Calculated properties

W3S4Te2 [Cm], sheet, 1 layer
functional: r²SCAN+D3(BJ)
remark: doubtful
ionization energy: 4.8 eV

trigonal ordered Cd0.25Zn0.75S0.75Se0.25 [P3m1], neutral vacant S site (next to 3 Cd and 1 Zn), 32-atom supercell, referenced to the pure elements
functional: TM
remark: doubtful: it includes the strain energy of another functional's geometry
defect formation energy: 2.2 eV

cubic Ba2RuH6 [Fm-3m], neutral interstitial O, 36-atom supercell
functional: PBE0
theoretical widest gap near the Fermi level: 3.922 eV
theoretical gap between filled and empty levels: 3.922 eV

trigonal Zr3PtNi2Zn3 [P31m], neutral antisite Zn on the Ni sublattice, 27-atom supercell, referenced to the pure elements
functional: DFT-HSE06
remark: doubtful: it includes the strain energy of another functional's geometry
defect formation energy: 0.5 eV

tetragonal Ba2AuGa3Ge4 [P-4m2], neutral antisite Au on the Ga sublattice (5-fold site), 40-atom supercell, referenced to the pure elements
functional: DFT-HSE06
remark: doubtful: it includes the strain energy of another functional's geometry
defect formation energy: -0.5 eV

tetragonal CeSeCl [P4/nmm]
functional: DFT-HSE06
net moment: 0.3 μB/atom

monoclinic Li4Ca3Si2N6 [C2/m], neutral vacant Ca site (12-fold site), 30-atom supercell
functional: DFT-PBEsol
remark: doubtful: the moment doesn't fit the electron count, so bands are partly filled on this k-mesh
net spin moment of the cell: 0.514 μB
largest spin moment on one atom: 0.054 μB

monoclinic InAu2SnBi [C2/m]
functional: DFT-HSE06
theoretical band gap: 0.0 eV

Ga3PAs2, (010)-oriented slab, thickness ≈ 10 Å, indexed as {10-10} in the underlying hexagonal cell, Sb substituted for the outermost As
functional: DFT-HSE06
theoretical band gap: 0.6 eV

hexagonal W2N3 (ditungsten trinitride) [P63/mmc], 2D sheet, 3 layers thick
functional: rVV10
theoretical band gap: 0.0 eV

tetragonal Tl2ZnSiTe4 (100) surface [I-42m], 4.2 Å thick
functional: DFT (LDA)
ionization energy: 5.4 eV

K2Mn3S4 [P2/c], neutral K interstitial, 36-atom cell
functional: TM
remark: not the ground state
net spin moment of the cell: 59 μB
largest spin moment on one atom: 4.289 μB

monoclinic K2Na2ThO4 (001) surface [C2/m], 21.3 Å thick
functional: DFT-HSE06
mean distance to the nearest neighbour: 2.384 Å
distance between the film's outermost nuclei: 19.60 Å
shortest distance between two atoms: 2.207 Å

triclinic Fe4PdNi7 [P-1], neutral vacant Fe site (next to 3 Fe and 9 Ni), 24-atom supercell
functional: vdW-DF-cx
density of states within about 0.4 eV of the Fermi level: 1.030 states/eV per atom
spin polarisation near the Fermi level: -58.54 %
net spin moment of the cell: 28.99 μB
largest spin moment on one atom: 2.884 μB

monoclinic Ti8V4PdAu3 [Cm]
functional: DFT-HSE06
remark: doubtful: it includes the strain energy of another functional's geometry
energy of mixing from Ti2VAu and Ti2VPd in the Ama2 structure: -3.476 meV/atom

orthorhombic Fe5Ir (010) surface [Cmmm], 8.6 Å thick
functional: DFT-r2SCAN
mean distance to the nearest neighbour: 2.479 Å
distance between the film's outermost nuclei: 7.272 Å
shortest distance between two atoms: 2.473 Å

AgSbS2 [P-1], Cd substituting for Ag (2-fold site), 1 in 8
functional: BLYP
remark: doubtful: it includes the strain energy of another functional's geometry
substitution energy: 0.5 eV

SrAu3 [R-3m], (11-20) surface, 7.0 Å film
functional: DFT-r2SCAN
surface energy: 0.8 J/m2

orthorhombic Sr8Cu7Pd [Amm2], near configuration
functional: DFT-PBEsol
density of states within about 0.4 eV of the Fermi level: 0.596 states/eV per atom

IrCoPt [I4mm], Mn substituting for Ir, 1 in 18
functional: r²SCAN+rVV10
remark: doubtful: it includes the strain energy of another functional's geometry
substitution energy: -1.0 eV

tetragonal Co11Pb3Si2 [P4/mmm]
functional: SevenNet-0 (machine-learned potential)
energy of formation: 0.2 eV/atom

trigonal Zr6RhAs2 [P31m], neutral interstitial N, 27-atom supercell, referenced to the pure elements
functional: mBEEF
remark: doubtful: it includes the strain energy of another functional's geometry
defect formation energy: -1.5 eV

tetragonal Ti3Al (trititanium aluminide) [I4/mmm], (100)-oriented surface, 5.9 Å thick
functional: PET-MAD-S 1.6 (machine-learned potential)
surface energy: 2.0 J/m2

Cs2AgIrCl6 [Fm-3m]
functional: DFT-HSE06
theoretical widest gap near the Fermi level: 2.195 eV
theoretical gap between filled and empty levels: 2.195 eV